At the DD-r2SCAN level, a molybdenum-for-hafnium substitution (MoHf) in baddeleyite-type HfO2 (M_tot = 2 μ_B at q = 0, M_tot = 3 μ_B at q = -1) (remark: the host also self-traps holes; such barriers missed their lab check, and real ones can be far lower) shows a Marcus capture barrier (hole capture at charge -1) of 1.44 eV. According to DD-r2SCAN, an antimony-for-silicon substitution (SbSi) in beta-Si3N4 (M_tot = 0 μ_B at q = +1, M_tot = 1 μ_B at q = 0) (remark: one charge is never the lowest (negative U); other motions may carry the capture; such barriers missed their lab check, and real ones can be far lower) has a Marcus capture barrier (electron capture at charge +1) of 0.50 eV. According to DD-r2SCAN, a hydrogen interstitial defect (H_i) in α-quartz SiO2 in No. 154 (M_tot = 0 μ_B at q = +1, M_tot = 1 μ_B at q = 0) (remark: one charge is never the lowest (negative U); one vibration describes it poorly; other motions may carry the capture; from an extrapolated curve; such barriers missed their lab check, and real ones can be far lower) has a Marcus capture barrier (hole capture at charge 0) of 0.21 eV. According to HSE06, a Tc substitutional on Ga in wurtzite gallium nitride (μ_tot(q = +2) = 2 μB, μ_tot(q = +1) = 1 μB) (remark: such barriers missed their lab check, and real ones can be far lower) has a Marcus capture barrier (electron capture at charge +2) of 0.65 eV, a classical capture barrier from the configuration-coordinate curves (hole capture at charge +1) of 0.46 eV and a Marcus capture barrier (hole capture at charge +1) of 0.45 eV. According to HISS, a substitutional rhodium atom (RhGe) in Ge-I (M_tot = 0 μ_B at q = +1, M_tot = 1 μ_B at q = 0) (remark: the carrier changes its orbital on the way; such barriers missed their lab check, and real ones can be far lower) has a Marcus capture barrier (electron capture at charge +1) of 0.60 eV and a Marcus capture barrier (hole capture at charge 0) of 0.08 eV. At the HSE06 level, C on O's site in beta-Ga2O3 in C2/m (on the O site with 3 Ga neighbours at a mean 1.91 Å, net spin 0 μB at charge +2 and 1 μB at charge +1, in a metastable form at charge +1) (remark: one charge is never the lowest (negative U); such barriers missed their lab check, and real ones can be far lower) shows a Marcus capture barrier (electron capture at charge +2) of 0.00 eV. According to HSE06, a complex of a hydrogen interstitial defect and an oxygen interstitial defect (H_i–O_i) in c-Si (M_tot = 0 μ_B at q = +1, M_tot = 1 μ_B at q = 0) (remark: one charge is never the lowest (negative U); such barriers missed their lab check, and real ones can be far lower) has a Marcus capture barrier (electron capture at charge +1) of 0.04 eV. According to HSE06, a tellurium-for-oxygen substitution (TeO) in m-ZrO2 (4-fold Zr-coordinated O site, mean distance 2.21 Å, total magnetic moment 1 μB for q = +3 and 0 μB for q = +2, metastable configuration for q = +2) (remark: it has rearranged away from the named sites; one charge is never the lowest (negative U); such barriers missed their lab check, and real ones can be far lower) has a Marcus capture barrier (electron capture at charge +3) of 0.53 eV. At the r²SCAN level, a phosphorus-for-oxygen substitution (PO) in corundum (Al2O3) (M_tot = 0 μ_B at q = +1, M_tot = 1 μ_B at q = 0) (remark: a lower electronic state was found; such barriers missed their lab check, and real ones can be far lower) shows a Marcus capture barrier (electron capture at charge +1) of 0.42 eV. At the DD-r2SCAN level, a complex of a titanium-for-silicon substitution and a vacancy on the carbon sublattice (TiSi–VC) in 4H-SiC (hexagonal C site plus cubic (k) Si site, M(q = +1) = 1 μ_B, M(q = 0) = 0 μ_B) (remark: the spin is unsure; a lower electronic state was found; such barriers missed their lab check, and real ones can be far lower) shows a Marcus capture barrier (electron capture at charge +1) of 1.24 eV, a classical capture barrier from the configuration-coordinate curves (hole capture at charge 0) of 0.68 eV and a Marcus capture barrier (hole capture at charge 0) of 0.62 eV.